crystal, symmetry, case, method, remark, result
α-SnO, P4/nmm, -, revPBE+D3(BJ), -, "near-Fermi-level density of states (DOS, window half-width ≈ 0.4 eV) 0.043 states/eV per atom"
MoTaS₄, Pm, "two-dimensional (2D) nanosheet, 1 monolayer", PBE+D3(BJ), -, cleavage energy 0.59 J/m2
CdSiAs₂, R3m, -, PET-OMat-S (machine-learned potential), -, Voigt–Reuss–Hill shear modulus 14.39 GPa; E_Hill 39.42 GPa; stiffness matrix element C11 65.71 GPa; stiffness matrix element C12 50.43 GPa; stiffness matrix element C13 31.52 GPa; stiffness matrix element C33 97.18 GPa
In2Al3As4Sb, R3m, "(11-20) surface, 6.4 Å film", PBE, -, computed energy band gap 0.42 eV
Nb₂CAs MAX phase, P6₃/mmc, "O_C center, sublattice concentration 1/8", PBEsol, -, "near-Fermi-level density of states (DOS, window half-width ≈ 0.4 eV) 0.401 states/eV per atom"
MoSeTe, P-3m1, "sheet, 4 layers", PBEsol, -, electron band mass 0.59 m_0
ordered Zn₀.₅Cd₀.₅InAlO₄, Imm2, -, r2SCAN, -, electron band mass 0.27 m_0
CaF2-type CoSi₂, -, "Zn_Co center, sublattice concentration 1/8", WC, doubtful: it includes the strain energy of another functional's geometry, substitution energy E_sub 2.39 eV
Ta₂PbSiC₂Ge₂, P2, -, WC, -, computed energy band gap 0.00 eV
YScLaSbO₆, R3, -, LDA, doubtful: it includes the strain energy of another functional's geometry, "energy of mixing ΔE_mix (reference states: LaScY₂O₆ and LaScSb₂O₆, both in space group R3) 40.47 meV atom⁻¹"
SnTaS₂Se₂, P2/m, -, PBE+D3(BJ), -, "near-Fermi-level density of states (DOS, window half-width ≈ 0.2 eV) 0.386 states/eV per atom"
AlInO₃, C2/m, "(100) face, film 18.9 angstroms in thickness", PBE, -, electron affinity χ 4.04 eV
NiFeMn, I4mm, "(100) face, film 3.6 angstroms in thickness", PBEsol, -, "near-Fermi-level density of states (DOS, window half-width ≈ 0.2 eV) 1.230 states/eV per atom; spin polarisation near the Fermi level -30.34 %; largest on-site spin moment 3.390 μB"
AlGa2P3, Cmc21, -, PBE, -, "max. Γ phonon freq. (computed cell) 422.5 cm^-1; energy of mixing ΔE_mix (reference states: GaP and AlP, both in space group P63mc) 2.617 meV atom⁻¹"
Ti₂Pb₂O₅S, Amm2, -, PW91, -, enthalpy of formation -2.19 eV/atom
In₆PAs₅, Pm, -, GFN1-xTB (tight binding), -, cell volume per atom 27.8 A^3/atom